DFT results

1. K₄Mn₂Mo₂O₁₁ (Cmcm, orthorhombic): a learned potential, on a structure that the potential relaxed and DFT didn't volume after relaxation with a machine-learning interatomic potential instead of DFT 15.30 A^3/atom, MLIP formation energy (MLIP-relaxed structure, no DFT relaxation) -2.049 eV atom⁻¹, energy relative to competing phases from a machine-learning potential, on a geometry optimized with the potential but not with DFT 133 meV atom⁻¹
2. Mg2NiH4 (I-42m): r2SCAN ΔHf -0.26 eV atom⁻¹
3. Ba₄Cu₃SbO₁₂ (R3̄m, rhombohedral): r2SCAN mean atomic volume 13.4 A^3/atom
4. Gd₄C₂H₂Se (R3m, rhombohedral): r2SCAN (remark: the magnetic order is undecided) net magnetization 1.56 μB/atom
5. KLaTi₂O₆ (I4̄2m, tetragonal): r2SCAN ε∞ (r2SCAN) 5.96
6. A-site-ordered perovskite BiCu₃Mn₄O₁₂: r2SCAN ΔHf -1.56 eV atom⁻¹
7. CaHfS3 (Pnma): r2SCAN bulk modulus 78 GPa
8. KCu₂NbSe₄ (Ama2, orthorhombic): r2SCAN crystallographic density Dx 4.55 g/cm3, decomposition energy (negative if stable) -2 meV atom⁻¹, cohesive energy 4.02 eV atom⁻¹